At the r2SCAN + SOC level, p-type transport in 6H-zinc sulfide shows a maximum S²σ/τ at 300 K of 9.1 ×10¹⁰ W/(m K² s). At the r2SCAN+rVV10 level, a sulvanite-type Cu3TaTe4(100)/cubic BaSnO3(100) stack shows a work of separation per unit area of 0.72 J/m² and an interface dipole potential step ΔV of -0.27 eV. According to r2SCAN with HSE06 band edges, Sn on Bi's site in BiB3O6 [Pca21] (in the growth that favours it most) has a defect formation energy ΔHD,q (q = +1, EF = EV) of -0.70 eV. According to r2SCAN + SOC, tetragonal CoRh5 [P4/mmm] has an E_MCA of 0.36 meV per magnetic atom. At the r2SCAN+U level, monoclinic CaCuRhO4 [C2/c] shows a μ_Cu of 0.64 Bohr magnetons and a μ_Rh of 0.50 Bohr magnetons. At the r2SCAN meta-GGA level, cubic HfZrFeCu [F-43m] shows a mean spins by Hirshfeld partitioning (Fe) of 1.51 μB. According to r2SCAN meta-GGA, Ba8MgAu4 [C2/m] has a density of states at the Fermi level of 0.82 per eV per atom and a band value of the electronic specific heat coefficient of 25.1 mJ/(mol K²). At the r2SCAN meta-GGA level, tetragonal HfRuPt2 [P4/mmm] shows a Hf-site Vzz of 1.47 ×10²¹ V/m², a Hf NQCC (absolute value) of 119 MHz, a highest NQR transition frequency for Hf of 25.6 MHz and a Ru-site Vzz of -3.16 ×10²¹ V/m².